Calculated properties

When a (001)-oriented surface of ordered Hf$_{0.5}$Zr$_{0.5}$O$_{2}$ (No. 14) (5.4 Å film) is calculated with LDA, the VBM depth below vacuum is 7.03 eV.
When Ba2 Cl2 P1 Rb1 (No. 187) is calculated with PBEsol, the static dielectric constant ε$_{0}$ is 13.2.
When a sheet of BiSbSeTe2 (P21/m) (2 layers) is calculated with r²SCAN+rVV10, the theoretical E$_{g}$ is 0.69 eV.
When the (110) surface of MnS (Fm-3m) (8.5 Å film) is calculated with LDA, the net magnetic moment μ is 1.84 μ_B/atom.
When a neutral Sb-on-Te antisite (3-fold site) in Sb4Se3Te3 (P-1) (30-atom cell) is calculated with PBE+D3(BJ), the mean radial displacement of the defect's first coordination shell (positive outward) is -0.111 Å and the largest host-atom relaxation distance is 0.153 Å.
We ran r2SCAN on a (11$\bar{2}$0)-oriented surface of Be2 Bi1 I1 (No. 156) (4.1 Å film) (remark: doubtful: the cells may differ in a second way, such as a distortion that only some of them made, so their differences needn't come from the stated change) and found that its CBM depth below vacuum is 2.89 eV.
We ran r²SCAN+D3(BJ) on the (11-20) surface of CdIn4As4S (R3m) (4.3 Å film) (remark: doubtful: it includes the strain energy of another functional's geometry) and found that its surface energy is 0.54 J m-2.
We ran PBE0@PBE on a (11$\bar{2}$0)-oriented surface of ordered Cd$_{0.5}$Zn$_{0.5}$S (No. 156) (5.9 Å film) and found that its theoretical minimum direct energy gap is 4.077 eV.